{"formula": "ZrGe2Si3O12", "sg": "P1, triclinic", "xc": "rVV10", "remark": "doubtful: it includes the strain energy of another functional's geometry", "formation energy referenced to the P2 phases of GeSiO4 and ZrSiO4 [meV/atom]": -0.485}